DFT results

- amorphous InGaZnO4 of low density (5.24 g/cm³), H atom (neighbours Zn at 1.57 Å (which has 2 O), In at 2.26 Å (5 O); nearest O at 2.68 and 2.80 Å) at an O vacancy holding two H (charge 0; as two H on metals; the missing O was bonded to 1 In, 1 Ga and 1 Zn; nearest metals Ga at 1.7 Å, Zn at 1.8 Å, In at 2.7 Å, Zn at 2.8 Å and In at 3.5 Å): r2SCAN (remark: such values missed their lab check, which had only other elements; a learned potential made the glass) quadrupolar coupling C_Q(²H) 0.075 MHz, EFG tensor asymmetry 0.09
- amorphous In-Ga-Zn oxide (In:Ga:Zn = 1:3:2), H atom (of a hydroxyl; nearest O at 0.971 and 2.54 Å; its O has Ga at 1.99 Å (which has 5 O), Ga at 2.02 Å (4 O), In at 2.43 Å (5 O)) at an O vacancy holding two H (charge +2; as one H on metal and a hydroxyl; the missing O was bonded to 2 In, 1 Ga and 1 Zn; nearest metals Ga at 1.7 Å, In at 2.2 Å, Zn at 2.6 Å, In at 2.7 Å and Ga at 3.7 Å): LAK on r2SCAN geometries (remark: such values missed their lab check, which had only other elements; a learned potential made the glass) quadrupolar coupling C_Q(²H) 0.285 MHz, EFG tensor asymmetry 0.03
- amorphous indium gallium zinc oxide with an atomic ratio of In:Ga:Zn = 1:1:4, H atom (neighbours Ga at 1.69 Å (which has 3 O), Zn at 1.75 Å (3 O); nearest O at 2.77 and 2.88 Å) at an O vacancy holding two H (charge +2; as one H on metal and a hydroxyl; the missing O was bonded to 1 Ga and 2 Zn; nearest metals Ga at 1.8 Å, Zn at 1.9 Å, Zn at 2.9 Å, Ga at 3.3 Å and Zn at 3.4 Å): r2SCAN (remark: such values missed their lab check, which had only other elements; a learned potential made the glass) quadrupolar coupling C_Q(²H) 0.060 MHz, EFG tensor asymmetry 0.38
- amorphous indium gallium zinc oxide with an atomic ratio of In:Ga:Zn = 1:4:1, H atom (of a hydroxyl; nearest O at 0.989 and 1.71 Å; its O has Ga at 2.01 Å (which has 5 O), Ga at 2.12 Å (6 O), In at 2.26 Å (5 O)) at interstitial H (charge +1; as a hydroxyl; nearest metals Ga at 2.4 Å, Ga at 2.5 Å, Ga at 2.6 Å, Ga at 2.6 Å and In at 2.7 Å): LAK on r2SCAN geometries (remark: such values missed their lab check, which had only other elements; a learned potential made the glass) quadrupolar coupling C_Q(²H) 0.216 MHz, EFG tensor asymmetry 0.07
- amorphous indium gallium zinc oxide with an atomic ratio of In:Ga:Zn = 3:2:1, H atom (neighbours In at 1.94 Å (which has 5 O), Ga at 2.05 Å (5 O), In at 2.29 Å (5 O); nearest O at 2.59 and 2.61 Å) at an O vacancy holding one H (charge -1; as H on metal; the missing O was bonded to 3 In and 1 Ga; nearest metals Ga at 2.0 Å, In at 2.3 Å, In at 2.3 Å, In at 2.8 Å and Zn at 3.5 Å): r2SCAN (remark: such values missed their lab check, which had only other elements; a learned potential made the glass; it may ionize in a larger cell; metals trap two of the electrons, and in HSE06 such forms are almost never as stable as charge +1; includes a lasting rearrangement of the glass) quadrupolar coupling C_Q(²H) 0.023 MHz, EFG tensor asymmetry 0.53
- amorphous indium gallium zinc oxide with an atomic ratio of In:Ga:Zn = 1:3:6, H atom (neighbours Zn at 1.77 Å (which has 3 O), Zn at 1.84 Å (3 O), Zn at 1.84 Å (3 O); nearest O at 2.92 and 2.97 Å) at an O vacancy holding one H (charge +1; as H on metal; the missing O was bonded to 1 Ga and 3 Zn; nearest metals Zn at 1.7 Å, Zn at 1.9 Å, Zn at 2.2 Å, Ga at 2.9 Å and Zn at 2.9 Å): r2SCAN (remark: such values missed their lab check, which had only other elements; a learned potential made the glass) quadrupolar coupling C_Q(²H) -0.040 MHz, EFG tensor asymmetry 0.54
- amorphous indium gallium zinc oxide with an atomic ratio of In:Ga:Zn = 1:2:1, H atom (of a hydroxyl; nearest O at 0.981 and 1.87 Å; its O has Ga at 1.92 Å (which has 4 O), Ga at 1.99 Å (5 O)) at interstitial H (charge +1; as a hydroxyl; nearest metals Ga at 2.4 Å, Ga at 2.4 Å, Ga at 2.7 Å, Ga at 2.8 Å and Ga at 3.2 Å): LAK on r2SCAN geometries (remark: such values missed their lab check, which had only other elements; a learned potential made the glass; includes a lasting rearrangement of the glass) quadrupolar coupling C_Q(²H) 0.241 MHz, EFG tensor asymmetry 0.10
- amorphous ternary oxide containing indium and gallium in a mole ratio of 1 to 1, H atom (of a hydroxyl; nearest O at 0.979 and 1.96 Å; its O has Ga at 1.90 Å (which has 4 O), In at 2.28 Å (6 O), In at 2.56 Å (7 O)) at interstitial H (charge +1; as a hydroxyl; nearest metals Ga at 2.4 Å, In at 2.7 Å, Ga at 3.0 Å, Ga at 3.0 Å and In at 3.1 Å): r2SCAN (remark: such values missed their lab check, which had only other elements; a learned potential made the glass) quadrupolar coupling C_Q(²H) 0.256 MHz, EFG tensor asymmetry 0.08
- amorphous ternary oxide containing indium and zinc in a mole ratio of 1 to 2, H atom (neighbours Zn at 1.68 Å (which has 3 O), Zn at 1.74 Å (4 O), In at 1.95 Å (3 O); nearest O at 2.49 and 2.65 Å) at an O vacancy holding two H (charge 0; as two H on metals; the missing O was bonded to 4 In; nearest metals In at 2.3 Å, In at 2.6 Å, In at 2.6 Å, In at 2.8 Å and Zn at 3.0 Å): r2SCAN (remark: such values missed their lab check, which had only other elements; a learned potential made the glass) quadrupolar coupling C_Q(²H) -0.055 MHz, EFG tensor asymmetry 0.23
- amorphous ternary oxide containing indium and zinc in a mole ratio of 2 to 1, H atom (of a hydroxyl; nearest O at 0.996 and 1.73 Å; its O has Zn at 2.05 Å (which has 4 O), In at 2.21 Å (6 O), Zn at 2.30 Å (5 O)) at interstitial H (charge +1; as a hydroxyl; nearest metals Zn at 2.4 Å, In at 2.7 Å, In at 2.7 Å, Zn at 2.8 Å and In at 2.9 Å): HSE06 on r2SCAN geometries (remark: such values missed their lab check, which had only other elements; a learned potential made the glass; includes a lasting rearrangement of the glass) quadrupolar coupling C_Q(²H) 0.205 MHz, EFG tensor asymmetry 0.02
- amorphous indium gallium zinc oxide with an atomic ratio of In:Ga:Zn = 2:1:3, H atom (neighbours In at 1.84 Å (which has 4 O), In at 2.34 Å (5 O); nearest O at 2.51 and 2.78 Å) at an O vacancy holding one H (charge +1; as H on metal; the missing O was bonded to 2 In, 1 Ga and 1 Zn; nearest metals In at 2.1 Å, In at 2.3 Å, Ga at 2.3 Å, Zn at 3.0 Å and Zn at 3.4 Å): r2SCAN (remark: such values missed their lab check, which had only other elements; a learned potential made the glass) quadrupolar coupling C_Q(²H) 0.039 MHz, EFG tensor asymmetry 0.20
- amorphous In-Ga-Zn oxide (In:Ga:Zn = 5:1:6), H atom (neighbours In at 1.81 Å (which has 4 O), In at 2.08 Å (5 O), In at 2.21 Å (3 O); nearest O at 2.47 and 2.63 Å) at an O vacancy holding one H (charge -1; as H on metal; the missing O was bonded to 3 In; nearest metals In at 1.9 Å, In at 2.2 Å, In at 2.4 Å, In at 2.5 Å and Ga at 3.6 Å): LAK on r2SCAN geometries (remark: such values missed their lab check, which had only other elements; a learned potential made the glass; it may ionize in a larger cell; metals trap two of the electrons, and in HSE06 such forms are almost never as stable as charge +1; includes a lasting rearrangement of the glass) quadrupolar coupling C_Q(²H) 0.056 MHz, EFG tensor asymmetry 0.48
- amorphous indium gallium zinc oxide with an atomic ratio of In:Ga:Zn = 2:1:1, H atom (of a hydroxyl; nearest O at 1.007 and 1.68 Å; its O has Ga at 1.87 Å (which has 4 O), In at 2.15 Å (4 O)) at an O vacancy holding two H (charge +2; as one H on metal and a hydroxyl; the missing O was bonded to 1 In, 1 Ga and 2 Zn; nearest metals In at 1.8 Å, Zn at 2.0 Å, Zn at 2.2 Å, Ga at 2.4 Å and Zn at 3.6 Å): r2SCAN (remark: such values missed their lab check, which had only other elements; a learned potential made the glass) quadrupolar coupling C_Q(²H) 0.177 MHz, EFG tensor asymmetry 0.12
- amorphous In-Ga-Zn oxide (In:Ga:Zn = 5:1:3), H atom (of a hydroxyl; nearest O at 1.000 and 1.71 Å; its O has In at 2.14 Å (which has 5 O), In at 2.20 Å (6 O), In at 2.60 Å (5 O)) at an O vacancy holding two H (charge +2; as one H on metal and a hydroxyl; the missing O was bonded to 3 In and 1 Zn; nearest metals In at 2.1 Å, In at 2.1 Å, In at 2.6 Å, Zn at 2.7 Å and In at 3.6 Å): HSE06 on r2SCAN geometries (remark: such values missed their lab check, which had only other elements; a learned potential made the glass; includes a lasting rearrangement of the glass) quadrupolar coupling C_Q(²H) 0.196 MHz, EFG tensor asymmetry 0.01
- amorphous In-Ga-Zn oxide (In:Ga:Zn = 10:1:1), H atom (neighbours In at 1.78 Å (which has 4 O), In at 2.10 Å (5 O); nearest O at 2.51 and 2.77 Å) at an O vacancy holding two H (charge 0; as two H on metals; the missing O was bonded to 3 In and 1 Zn; nearest metals In at 2.1 Å, In at 2.2 Å, Zn at 2.3 Å, In at 3.1 Å and In at 3.2 Å): LAK on r2SCAN geometries (remark: such values missed their lab check, which had only other elements; a learned potential made the glass) quadrupolar coupling C_Q(²H) 0.064 MHz, EFG tensor asymmetry 0.07
- amorphous indium gallium zinc oxide with an atomic ratio of In:Ga:Zn = 2:1:2, H atom (neighbours Zn at 1.67 Å (which has 3 O), Zn at 1.71 Å (3 O); nearest O at 2.78 and 2.84 Å) at an O vacancy holding one H (charge +1; as H on metal; the missing O was bonded to 1 In, 1 Ga and 2 Zn; nearest metals Zn at 2.0 Å, Zn at 2.0 Å, Ga at 2.2 Å, In at 2.9 Å and Zn at 3.1 Å): r2SCAN (remark: such values missed their lab check, which had only other elements; a learned potential made the glass; includes a lasting rearrangement of the glass; the sign means little, as η is near 1) quadrupolar coupling C_Q(²H) 0.044 MHz, EFG tensor asymmetry 0.96
- amorphous ternary oxide containing gallium and zinc in a mole ratio of 1 to 1, H atom (neighbours Zn at 1.60 Å (which has 3 O), Zn at 1.86 Å (4 O); nearest O at 2.40 and 2.50 Å) at interstitial H (charge -1; as H on metal; nearest metals Zn at 1.6 Å, Zn at 1.9 Å, Ga at 2.2 Å, Ga at 3.0 Å and Ga at 3.1 Å): LAK on r2SCAN geometries (remark: such values missed their lab check, which had only other elements; a learned potential made the glass; usually not the lowest form at this charge) quadrupolar coupling C_Q(²H) 0.062 MHz, EFG tensor asymmetry 0.24
- amorphous ternary oxide containing gallium and zinc in a mole ratio of 1 to 5, H atom (neighbours Zn at 1.62 Å (which has 3 O), Zn at 1.75 Å (3 O), Zn at 2.23 Å (4 O); nearest O at 2.64 and 2.73 Å) at interstitial H (charge -1; as H on metal; nearest metals Zn at 1.6 Å, Zn at 1.7 Å, Zn at 2.2 Å, Zn at 2.8 Å and Zn at 3.2 Å): HSE06 on r2SCAN geometries (remark: such values missed their lab check, which had only other elements; a learned potential made the glass; usually not the lowest form at this charge; includes a lasting rearrangement of the glass) quadrupolar coupling C_Q(²H) 0.075 MHz, EFG tensor asymmetry 0.33
- amorphous indium gallium zinc oxide with an atomic ratio of In:Ga:Zn = 1:1:2, H atom (neighbours Ga at 1.72 Å (which has 4 O), In at 1.88 Å (5 O); nearest O at 2.46 and 2.47 Å) at interstitial H (charge -1; as H on metal; nearest metals Ga at 1.7 Å, In at 1.9 Å, Zn at 2.7 Å, In at 3.1 Å and Zn at 3.2 Å): LAK on r2SCAN geometries (remark: such values missed their lab check, which had only other elements; a learned potential made the glass; usually not the lowest form at this charge) quadrupolar coupling C_Q(²H) 0.080 MHz, EFG tensor asymmetry 0.14
- amorphous ternary oxide containing indium and gallium in a mole ratio of 2 to 1, H atom (neighbours In at 1.87 Å (which has 5 O), In at 1.99 Å (5 O), In at 2.43 Å (5 O); nearest O at 2.40 and 2.42 Å) at interstitial H (charge -1; as H on metal; nearest metals In at 1.9 Å, In at 2.0 Å, In at 2.4 Å, Ga at 2.7 Å and Ga at 3.2 Å): r2SCAN (remark: such values missed their lab check, which had only other elements; a learned potential made the glass; usually not the lowest form at this charge) quadrupolar coupling C_Q(²H) 0.043 MHz, EFG tensor asymmetry 0.42
- amorphous ternary oxide containing indium and zinc in a mole ratio of 1 to 1, H atom (of a hydroxyl; nearest O at 1.024 and 1.47 Å; its O has Zn at 1.97 Å (which has 4 O), Zn at 2.06 Å (4 O), Zn at 2.46 Å (5 O)) at interstitial H (charge +1; as a hydroxyl; nearest metals Zn at 2.2 Å, Zn at 2.3 Å, In at 2.4 Å, Zn at 2.8 Å and In at 2.9 Å): r2SCAN (remark: such values missed their lab check, which had only other elements; a learned potential made the glass) quadrupolar coupling C_Q(²H) 0.139 MHz, EFG tensor asymmetry 0.05
- amorphous ternary oxide containing gallium and zinc in a mole ratio of 5 to 1, H atom (of a hydroxyl; nearest O at 0.975 and 2.02 Å; its O has Ga at 1.88 Å (which has 4 O), Ga at 2.00 Å (5 O)) at interstitial H (charge -1; as a hydroxyl; nearest metals Ga at 2.4 Å, Ga at 2.6 Å, Ga at 2.6 Å, Ga at 2.8 Å and Zn at 2.8 Å): LAK on r2SCAN geometries (remark: such values missed their lab check, which had only other elements; a learned potential made the glass; it may ionize in a larger cell; metals trap two of the electrons, and in HSE06 such forms are almost never as stable as charge +1; includes a lasting rearrangement of the glass) quadrupolar coupling C_Q(²H) 0.262 MHz, EFG tensor asymmetry 0.09
- amorphous In-Ga-Zn oxide (In:Ga:Zn = 4:2:3), H atom (of a hydroxyl; nearest O at 0.971 and 1.99 Å; its O has Zn at 1.93 Å (which has 4 O), Zn at 2.02 Å (5 O), Zn at 2.38 Å (5 O)) at interstitial H (charge -1; as a hydroxyl; nearest metals Zn at 2.4 Å, Zn at 2.4 Å, Ga at 2.5 Å, Zn at 2.6 Å and Ga at 2.8 Å): HSE06 on r2SCAN geometries (remark: such values missed their lab check, which had only other elements; a learned potential made the glass; it may ionize in a larger cell; metals trap two of the electrons, and in HSE06 such forms are almost never as stable as charge +1) quadrupolar coupling C_Q(²H) 0.273 MHz, EFG tensor asymmetry 0.07
- amorphous indium gallium zinc oxide with an atomic ratio of In:Ga:Zn = 2:2:1, H atom (of a hydroxyl; nearest O at 0.997 and 1.73 Å; its O has Ga at 1.87 Å (which has 4 O), Ga at 2.05 Å (5 O)) at interstitial H (charge +1; as a hydroxyl; nearest metals Ga at 2.2 Å, Ga at 2.5 Å, Ga at 2.7 Å, In at 2.8 Å and Ga at 3.3 Å): HSE06 on r2SCAN geometries (remark: such values missed their lab check, which had only other elements; a learned potential made the glass) quadrupolar coupling C_Q(²H) 0.206 MHz, EFG tensor asymmetry 0.08
- amorphous ternary oxide containing gallium and zinc in a mole ratio of 1 to 2, H atom (neighbours Zn at 1.65 Å (which has 3 O), Zn at 1.66 Å (4 O), Ga at 2.18 Å (3 O); nearest O at 2.54 and 2.58 Å) at an O vacancy holding one H (charge -1; as H on metal; the missing O was bonded to 2 Ga and 1 Zn; nearest metals Ga at 1.6 Å, Ga at 1.7 Å, Zn at 2.1 Å, Zn at 2.6 Å and Zn at 3.5 Å): r2SCAN (remark: such values missed their lab check, which had only other elements; a learned potential made the glass; metals trap two of the electrons, and in HSE06 such forms are almost never as stable as charge +1) quadrupolar coupling C_Q(²H) -0.051 MHz, EFG tensor asymmetry 0.76